Calculated properties

Q: What does HSE06 on r2SCAN+rVV10 geometries give for wurtzite GaN containing 8.33 at.% chromium relative to total cations (zero stress, single Ga44Cr4N48 SQS, lowest-energy unconstrained switching path found, 48 f.u. reversed) (remark: not checked against measurements)?
A: The switching barrier is 98.1 meV per formula unit.

Q: What does r2SCAN ΔSCF on r2SCAN+rVV10 geometries give for a Co atom (bonded to 3 C and N, and to 2 Ru of the surface) of intact adsorbed Co(CO)3(NO) on bare Ru(0001) (coverage 0.99 per nm²) (remark: not checked against measurements; partly dissociated, with a bond stretched by over 18%; less sure for a transition metal in a compound)?
A: The core-level Co 2p3/2 binding-energy shift (relative to Co bonded to N and 3 C in gaseous Co(CO)3(NO), after adding the adsorbate-free surface's work function) is -3.55 eV, the initial-state part of the Co 2p3/2 shift (relative to Co bonded to N and 3 C in gaseous Co(CO)3(NO), after adding the adsorbate-free surface's work function) is -0.72 eV and the final-state (screening) part of the Co 2p3/2 shift (relative to Co bonded to N and 3 C in gaseous Co(CO)3(NO), after adding the adsorbate-free surface's work function) is -2.83 eV.

Q: What does HSE06 ΔSCF on r2SCAN+rVV10 geometries give for a C atom (bonded to H and 3 C; one of 3 alike) of intact adsorbed Al(iBu)3 on hydroxylated (0001) surface of α-Al2O3 with a bridging OH density of 15.3 nm⁻² (surface coverage 0.73 nm⁻²) (remark: not checked against measurements)?
A: The core-level C 1s binding-energy shift (relative to C bonded to H and 3 C in gaseous Al(iBu)3) is -1.67 eV.

Task: estimate the r2SCAN+rVV10 with spin–orbit coupling result for rhenium atom replacing tin in a free-standing 1T-SnS2 monolayer (remark: such values missed their lab check).
Answer: transition level above valence band (0/-1) 1.64 eV, transition level below conduction band (0/-1) 0.32 eV, transition level relative to the vacuum level (0/-1) -5.47 eV, transition level above valence band (-1/-2) 2.46 eV, transition level below conduction band (-1/-2) -0.50 eV and transition level relative to the vacuum level (-1/-2) -4.65 eV

Q: What does HSE06 on r2SCAN geometries give for an O atom (bonded to 4 In; to 3 In without the defect; 3.15 Å from the defect) at interstitial H (charge -1; as a hydroxyl; nearest metals Ga at 2.4 Å, In at 2.6 Å, In at 2.7 Å, In at 2.7 Å and In at 3.2 Å) in a-In–Ga–Zn–O with cation ratio In:Ga:Zn = 10:1:1 (remark: such values missed their lab check; a learned potential made the glass; metals trap two of the electrons, and in HSE06 such forms are almost never as stable as charge +1; includes a lasting rearrangement of the glass)?
A: The quadrupole coupling C_Q of ¹⁷O is 1.90 MHz.

Q: What does DD-r2SCAN give for a complex of a carbon vacancy and oxygen incorporated on the carbon sublattice in 4H-silicon carbide (P63mc) (first defect on the hexagonal (h) and second on the cubic (k) C site, net magnetic moment 1 μB when the charge is +1 and 0 μB when it is 0)?
A: The transition level above valence band (+1/0) is 1.85 eV and the transition level below conduction band (+1/0) is 1.65 eV.

Q: What does r2SCAN on HSE06 geometries give for interstitial Au in wurtzite GaN (P63mc) (charge +2, spin 1/2, about Cs symmetry, nucleus: Ga with 4 N at 1.95 to 1.98 Å, 2.75 Å from the atom with the most spin)?
A: The net spin on the atom (in its Voronoi cell) is -0.001 electrons.

Task: estimate the DFT-PBEsol result for the polar o-phase of ZrO2 (Pca2₁) (in-plane lattice fixed to the polar phase's (011) plane at -3% biaxial strain, most stable orientation of this phase) (remark: not checked against measurements).
Answer: shortest edge of the pseudocubic cell 5.063 Å, middle edge of the pseudocubic cell 5.067 Å and longest edge of the pseudocubic cell 5.099 Å

Task: estimate the ωB97X-D3(BJ) result for the gas-phase abstraction channel Cu(dmap)2 + OH → Cu(CH3N(CH3)CHCH(CH3)O)(dmap) + H2O (dmap: 1-dimethylamino-2-propoxide).
Answer: Hirshfeld charge on the Cu in the first product 0.47 e, O-H distance (new bond in the second product) 0.96 Å, O-H Mayer bond order (new bond in the second product) 1.00 and Hirshfeld charge on the O in the second product -0.33 e

Q: What does DFT-PBEsol give for iron in an interstitial position in zinc-blende aluminum antimonide (defect charge +1, spin magnetic moment 3 μ_B) (remark: sensitive to a small gap between the defect's levels)?
A: The stretching force constant between Fe and Al (the 3 nearest Al) is 1.3 eV/Å², the stretching force constant between Fe and Al (the 4th nearest Al) is 1.2 eV/Å², the stretching force constant between Fe and Sb (the 3 nearest Sb) is 0.4 eV/Å² and the stretching force constant between Fe and Sb (the 4th to 6th nearest Sb) is 0.2 eV/Å².

Task: estimate the DFT (r2SCAN) result for an O atom (bonded to 4 Ga; 2.91 Å from the defect) at an O vacancy holding one H (charge +1; as H on metal; the missing O was bonded to 3 Ga; nearest metals Ga at 1.7 Å, Ga at 2.7 Å, Ga at 2.8 Å, Ga at 3.1 Å and Ga at 3.4 Å) in amorphous gallium zinc oxide with an atomic Ga:Zn ratio of 5:1 (remark: not checked against measurements; a learned potential made the glass; without the cell's charged background, about 0.2 eV higher per unit of positive charge; with the core hole its sign may differ).
Answer: initial-state O 1s binding-energy shift (relative to its element's mean in the defect-free film) 0.53 eV and initial-state O 1s binding-energy shift (relative to the same atom without the defect) -0.32 eV

Q: What does transition-state theory on r2SCAN+rVV10 give for the reaction Se-Se + HCl → Se-Cl + H-Se of one molecule with one Se-Se bond in a-GeSe2 (at one 2.34 Å bond picked for a low transition state and for a low product, with the attacked Se bonded to 1 Se and 1 Ge, and the leaving Se to 1 Se and 1 Ge at an angle of 101° to the bond) (remark: not checked against measurements; a learned potential made the glass; other bonds change too; may be several orders of magnitude too high; the highest of 2 saddles; the attacked bond doesn't fully break; counted from a lower form of the glass; no tunnelling or back reaction)?
A: The log10 of the rate per bond in s⁻¹ (in equilibrium with the gas at 1 bar, 25 °C) is -10.4.

Q: What does r2SCAN+rVV10 on rev-vdW-DF2 geometries give for an ordered monolayer of the sulfonic acid C12H26O3S (R-SO3H → RSO3* + H*, R = dodecyl, H* on a surface anion) on pristine (10-10) face of AlN (packing density 4.32 molecules/nm², 2 per supercell) (remark: this kind of calculation missed its lab check; such changes were mostly too negative)?
A: The change in work function on coating (the step in the vacuum level, with no band bending) is -0.55 eV.

Q: What does r2SCAN+rVV10 give for an isolated (11-20)-oriented La2O3 film with 8 cation layers, taken from the hexagonal P-3m1 structure (H2O adsorbed on both surfaces at 4 per 41 Å² each, indexed to lattice parameters 3.9, 3.9 and 6.1 Å) (remark: not checked against measurements; some molecules are loosely bound and turn easily; sensitive to the arrangement of H)?
A: The mean cation Bader charge in cation layer 1 (counted from the face with the higher vacuum level) is 2.16 e, the mean cation Bader charge in cation layer 2 (counted from the face with the higher vacuum level) is 2.10 e, the mean cation Bader charge in cation layer 3 (counted from the face with the higher vacuum level) is 2.08 e, the mean cation Bader charge in cation layer 4 (counted from the face with the higher vacuum level) is 2.08 e, the mean cation Bader charge in cation layer 5 (counted from the face with the higher vacuum level) is 2.08 e and the mean cation Bader charge in cation layer 6 (counted from the face with the higher vacuum level) is 2.08 e.

Task: estimate the HSE06 on r2SCAN geometries result for an O atom (bonded to 1 In and 2 Ga at 1.84 to 2.12 Å) in a-In–Ga–Zn–O with cation ratio In:Ga:Zn = 2:3:1 (melt-quench model no. 7, without defects) (remark: such values missed their lab check; a learned potential made the glass).
Answer: quadrupole coupling C_Q of ¹⁷O 5.81 MHz

Q: What does HSE06 on r2SCAN+rVV10 geometries give for polar orthorhombic (Pca21) ZrO2 with Ta on 6.25% of the cation sites and N on 3.12% of the anion sites (stress-free, one quasi-random Zr30Ta2O62N2 cell, lowest unconstrained path found for polarization reversal in 32 formula units)?
A: The calculated band gap (at the transition state) is 5.07 eV.

Q: What does HSE06 on r2SCAN geometries give for an O atom (bonded to 3 Ga; 2.66 Å from the defect) at interstitial H (charge -1; as a hydroxyl; nearest metals Ga at 2.4 Å, Zn at 2.4 Å, Ga at 2.5 Å, Ga at 2.5 Å and In at 2.8 Å) in a-In–Ga–Zn–O with cation ratio In:Ga:Zn = 1:4:1 (remark: such values missed their lab check; a learned potential made the glass; metals trap two of the electrons, and in HSE06 such forms are almost never as stable as charge +1)?
A: The quadrupole coupling C_Q of ¹⁷O is 6.24 MHz.

Q: What does transition-state theory on RPBE//r2SCAN+rVV10 give for the etch step (*Si)(*SiH)2Si(OCH3) + HCl(g) → (*Si)(*SiH)SiCl(OCH3) + *SiH2 (HCl breaking the Si-Si chain bond) on (110)-oriented silicon in which every top surface atom carries one H atom (in-plane cell area of 1.25 nm²) (remark: r2SCAN+rVV10 missed its lab check on barriers)?
A: The log10 of the rate of crossing the barrier in s⁻¹ (from the gas at 1 Torr, per free site, 25 °C) is -27.5, the log10 of the rate of crossing the barrier in s⁻¹ (from the gas at 1 Torr, per free site, 250 °C) is -14.4 and the log10 of the rate of crossing the barrier in s⁻¹ (from the gas at 1 Torr, per free site, 600 °C) is -7.3.

Task: estimate the HSE06 ΔSCF on r2SCAN+rVV10 geometries result for a surface In atom (bonded to 5 O, and to F of the adsorbate; 0.9 Å below the adsorbate-free surface's top heavy atom; one of 2 alike) beside reacted SiF4 (split into F3Si (on O) and F (on In)) on In2O3(111) (bixbyite, clean surface) (surface coverage 0.56 nm⁻²) (remark: its lab check passed, but had no case like this; its calibration, in a metal, may not carry over; other products may be lower).
Answer: core-level In 3d5/2 binding energy (from the vacuum level of the adsorbate-free surface, calibrated to one measured line) 449.69 eV

Q: What does RPBE//rev-vdW-DF2 give for the reaction HI* → H* + I* on Ir(111) precovered with 2.5 Me-amd per nm² (1.61 nm² cell, Me-amd: N,N'-dimethylacetamidinate) (remark: any barrier to entering the layer is left out; the saddle is mainly another motion than the bond's breaking)?
A: The energy of the transition state relative to the gas-phase reactant is 0.24 eV.

Task: estimate the optB86b-vdW on r2SCAN geometries result for sodium diffusion by exchange with a vacancy in ditantalum nitride (P-31m) (occupying the Ta lattice site, associated with a missing Ta atom) (remark: the same calculation in r2SCAN missed its lab check).
Answer: activation energy of diffusion at a fixed vacancy concentration 3.68 eV

Task: estimate the r2SCAN + transition-state theory with a kT/h prefactor result for O vacancy in the vicinity of the a-SiO2/a-HfO2 interface (model no. 2) (5.3 Å into the amorphous SiO2 from interface 1, total charge 0, reaction: Si-Si + H2O → Si-OH + H-Si) (remark: one path at one site in one model; not checked against measurements).
Answer: log10 of the zero-point-corrected forward rate per second (at 125 °C) 2.0, log10 of the zero-point-corrected forward rate per second (at 400 °C) 6.7, log10 of the zero-point-corrected reverse rate per second (at 125 °C) -22.1 and log10 of the zero-point-corrected reverse rate per second (at 400 °C) -7.5

Task: estimate the transition-state theory on RPBE with PBEsol's prefactor result for an isolated Nb adatom at the B-type step (triangular microfacet) on Pt(111) (remark: the same calculation in r2SCAN+rVV10 missed its lab check on barriers; the adatom is metastable, as it's lower once it enters or rearranges the surface; the program warned about an electronic state).
Answer: rate per path of hopping along the step's foot (25 °C) 16000 s⁻¹, rate per path of hopping along the step's foot (100 °C) 700000 s⁻¹, rate per path of hopping along the step's foot (250 °C) 5.2e+07 s⁻¹ and rate per path of hopping along the step's foot (400 °C) 5.7e+08 s⁻¹

Task: estimate the r2SCAN on HSE06 geometries result for a complex of fluorine incorporated on the oxygen sublattice and aluminum incorporated on the silicon sublattice in disilicon dinitride oxide (Cmc21) (charge -1, spin 1/2, about C1 symmetry, nucleus: Si with 1 O at 1.63 Å and 3 N at 1.71 to 1.73 Å, 3.1 Å from the atom with the most spin) (remark: this charge is never the stable one; the isotropic part lacks core polarization).
Answer: isotropic ²⁹Si hyperfine coupling a -35.6 MHz and axial ²⁹Si hyperfine coupling b (A∥ = a + 2b) -2.73 MHz